Simulation summary

With WC, we obtain for Se-site Bi in magnesium cadmium selenide (MgCdSe₂) (space group No. 115) (1 in 16) a cell spin magnetic moment of 1 Bohr magnetons and a largest on-site spin moment of 0.452 Bohr magnetons.
Calculations on O-site N (site 7 of 7) in CsHS₂O₇ (space group No. 2) (1 in 28) with GGA-PBEsol yield a cell spin magnetic moment of 1 Bohr magnetons and a largest on-site spin moment of 0.448 Bohr magnetons.
Calculations on Ta-site Sc in γ-Ba₄Ta₂O₉ (space group No. 176) (1 in 4) with GGA-PBEsol yield a cell spin magnetic moment of 2 Bohr magnetons and a largest on-site spin moment of 0.358 Bohr magnetons.
With vdW-DF2, we obtain for Te-site Sb in InGaSTe (space group No. 187) (1 in 8) (remark: doubtful: the moment doesn't fit the electron count, so bands are partly filled on this k-mesh) a cell spin magnetic moment of 0.724 Bohr magnetons and a largest on-site spin moment of 0.129 Bohr magnetons.
With DFT-LDA, we obtain for a neutral P vacancy defect in strontium aluminum phosphide (SrAl₂P₂) (space group No. 194) (40-atom cell) (remark: doubtful) a cell spin magnetic moment of 0.481 Bohr magnetons and a largest on-site spin moment of 0.018 Bohr magnetons.
Calculations on vanadium-site Ti in distrontium divanadate (space group No. 12) (1 in 6) with r2SCAN+rVV10 yield a cell spin magnetic moment of 1 Bohr magnetons and a largest on-site spin moment of 0.443 Bohr magnetons.
Calculations on Si-site vanadium in zircon-type ZrSiO₄ (1 in 8) with r²SCAN yield a cell spin magnetic moment of 1 Bohr magnetons and a largest on-site spin moment of 0.760 Bohr magnetons.
With DFT-LDA, we obtain for neutral antisite Al on the As sublattice (site 1 of 3) in Ga₄Al₂P₃As₃ (space group No. 6) (24-atom cell) (remark: doubtful) a cell spin magnetic moment of 0.127 Bohr magnetons and a largest on-site spin moment of 0.051 Bohr magnetons.
With r²SCAN, we obtain for neutral He in an interstitial position in barium indium vanadium fluoride (BaInVF₆) (space group No. 156) (27-atom cell) a cell spin magnetic moment of 6 Bohr magnetons and a largest on-site spin moment of 1.635 Bohr magnetons.
Calculations on Y-site Ca in NaYPO₄F (space group No. 12) (1 in 4) with GGA-PBEsol yield a cell spin magnetic moment of 1 Bohr magnetons and a largest on-site spin moment of 0.104 Bohr magnetons.
Calculations on N substituting for O (3-fold site) in a sheet of MnTeMoO6 (1 in 24) with r²SCAN (remark: not the ground state) yield a cell spin magnetic moment of 19 Bohr magnetons and a largest on-site spin moment of 4.331 Bohr magnetons.
With GGA-PBEsol, we obtain for a neutral Rb vacancy in RbHS (space group Cmcm) (24-atom cell) (remark: doubtful: the moment doesn't fit the electron count, so bands are partly filled on this k-mesh) a cell spin magnetic moment of 0.779 Bohr magnetons and a largest on-site spin moment of 0.017 Bohr magnetons.
With PBEsol+D3, we obtain for S-site P in BaAl₂S₂Se₂ (space group No. 66) (1 in 8) a cell spin magnetic moment of 1 Bohr magnetons and a largest on-site spin moment of 0.627 Bohr magnetons.
Calculations on Ga-site Ge (site 2 of 4) in In₄Ga₄SeTe₇ (space group No. 6) (1 in 8) with HSE06+D3(BJ) (remark: doubtful) yield a cell spin magnetic moment of 0.500 Bohr magnetons and a largest on-site spin moment of 0.083 Bohr magnetons.
With GGA-PBEsol, we obtain for Si-site B in Rb₂SiS₃ (space group No. 12) (1 in 6) a cell spin magnetic moment of 1 Bohr magnetons and a largest on-site spin moment of 0.238 Bohr magnetons.
Calculations on Mg2Ac4Ni2O11N (space group P4/mmm) (middle pair) with BEEF-vdW yield a cell spin magnetic moment of 2.009 Bohr magnetons and a largest on-site spin moment of 0.502 Bohr magnetons.